crystal; symmetry; system; functional; remark; result
clean Cu(111) surface; -; one impact of a neutral 50 eV Ar atom, 75° off-normal incidence, aimed along a line 1.76 Å from one top-layer Cu atom and 1.16 Å from another, substrate temperature 0 K, depths relative to the highest substrate atom, negative above it; r2SCAN molecular dynamics; one trajectory, not a mean; "kinetic energy of the projectile (at 26 fs) 49.75 eV; kinetic energy of the projectile (at 30.1 fs) 49.67 eV; kinetic energy of the projectile (at 59.8 fs) 47.48 eV; kinetic energy of the projectile (at 67.6 fs) 45.26 eV; kinetic energy of the projectile (at 85.8 fs) 47.14 eV; kinetic energy of the projectile (at 115.8 fs) 48.16 eV"
the gas-phase protolysis GeCl3OH + H2O → GeCl2(OH)2 + HCl; -; -; ωB97X-D3(BJ); -; "activation entropy at 298 K and 1 bar (from separated reactants, singlet path) -166.2 J/(mol K); zero-point contribution to the activation enthalpy (from separated reactants, singlet path) 6.0 kJ/mol"
monoclinic ZrO2; P21/c; N on O's site next to Nb on Zr's site, charge +1, spin 1/2, on the O site with 3 Zr at a mean 2.09 Å, about C1 symmetry, nucleus: Zr with 6 O at 2.06 to 2.25 Å and 1 N at 2.19 Å, 2.19 Å from the atom with the most spin; HSE; "hardly checked against measurements for such a metal; this charge is never the stable one; the isotropic part is numerically unsure by about 3 MHz; the isotropic part lacks core polarization"; "principal ⁹¹Zr hyperfine value (smallest in size) 8.89 MHz; principal ⁹¹Zr hyperfine value (middle in size) 12.2 MHz; principal ⁹¹Zr hyperfine value (largest in size) 12.9 MHz"
germanium (Ge); Fd-3m, cubic; ordered substitutional alloy with P occupying 1/16 of the Ge sites, F-43m Ge15P cell, zero net charge, (111)[11-2] shear deformation with all other strains free to relax; r²SCAN; -; "distance between the Ge-Ge neighbours that the load stretches most (at 0% shear strain) 2.468 Å; distance between the Ge-Ge neighbours that the load stretches most (at 1.4% shear strain) 2.472 Å; distance between the Ge-Ge neighbours that the load stretches most (at 3.5% shear strain) 2.477 Å; distance between the Ge-Ge neighbours that the load stretches most (at 7% shear strain) 2.485 Å; distance between the Ge-Ge neighbours that the load stretches most (at 10.5% shear strain) 2.492 Å; distance between the Ge-Ge neighbours that the load stretches most (at 14% shear strain) 2.498 Å"
interstitial Co in amorphous Nb2O5; -; q = 0, mean over supercells; HSE06 on r2SCAN geometries; "not checked against measurements; a learned potential made the glass; charge or spin leaves the guest in some cells; an electronic state is unsure"; barrier to migrate 10 Å from its lowest site 0.85 eV
CH3Br adsorbed on W(110); -; -; r2SCAN+rVV10//rev-vdW-DF2; the same calculation in rev-vdW-DF2 missed its lab check; "adsorption energy (negative if bound) -1.00 eV; formation energy (against CH4(g), HBr(g) and H2(g)) -0.16 eV"
the reaction O3* → O2* + O* on Ir(211) precovered with 9.1 O per nm²; -; 1.09 nm² cell; harmonic transition-state theory on r2SCAN+rVV10//rev-vdW-DF2; "the same calculation in rev-vdW-DF2 missed its lab check on clean surfaces' barriers; the layer rearranges into a higher form than its reference, and a lower one may exist; the layer has a lower arrangement that the search missed; the search may have missed a lower arrangement of the layer; no saddle, as the path falls straight to the products"; log10 of the backward rate constant in s⁻¹ (300 °C, per site at unit coverages) -12.2
an O vacancy with 2 La in place of 2 Hf beside it near the interface of amorphous HfO2 on monolayer MoS2; -; 1.1 Å into the amorphous HfO2 from interface 1; HSE06+D3(BJ); one site in one model; net spin moment (charge state +2) 0.00 μB
Ge (Fd-3m) doped with 1.56 at.% substitutional Mg (6.8×10²⁰ cm⁻³); -; non-SOC calculation, ordered array of neutral impurities, host at its undoped r2SCAN lattice constants, conduction band edge defined at L; HSE06 on r2SCAN geometries; not checked against measurements; "shift on doping of the lowest level into which the conduction band edge splits 0.043 eV; spectral weight of the lowest level into which the conduction band edge splits 73 %; shift on doping of the second-lowest level into which the conduction band edge splits 0.309 eV; spectral weight of the second-lowest level into which the conduction band edge splits 11 %"
low-density amorphous InGaZnO4 (5.24 g/cm³); -; "O atom (bonded to 2 In and 1 Ga; 3.97 Å from the defect) at an O vacancy holding two H (charge 0; as two H on metals; the missing O was bonded to 1 In, 1 Ga and 1 Zn; nearest metals Ga at 1.7 Å, Zn at 2.0 Å, In at 2.6 Å, Zn at 3.0 Å and In at 3.6 Å)"; HSE06 on r2SCAN geometries; "such values missed their lab check; a learned potential made the glass; includes a lasting rearrangement of the glass"; quadrupole coupling C_Q of ¹⁷O 6.28 MHz
a-In–Ga–Zn–O with cation ratio In:Ga:Zn = 2:1:3; -; "O atom (bonded to 1 In, 1 Ga and 2 Zn; to 1 Ga and 3 Zn without the defect; 3.75 Å from the defect) at an O vacancy (charge +2; the missing O was bonded to 2 In and 1 Zn; nearest metals Zn at 2.1 Å, In at 2.4 Å, In at 2.8 Å, Zn at 3.1 Å and Zn at 3.1 Å)"; r²SCAN; "such values missed their lab check; a learned potential made the glass; includes a lasting rearrangement of the glass"; "quadrupole coupling C_Q of ¹⁷O -1.06 MHz; field-gradient asymmetry η 0.74"
SiH3CH3* → SiH2CH3* + H* on the Ni-terminated δ-Ni2Si(100) surface (b < a < c setting) with 13.4 Si/nm² preadsorbed; -; 1.05 nm² of surface per periodic cell; optB88-vdW//rev-vdW-DF2; "the same calculation in rev-vdW-DF2 missed its lab check on clean surfaces' barriers; the surface itself rearranges; it binds differently on the clean surface"; energy of the transition state less that on the clean surface, both relative to the gas 1.73 eV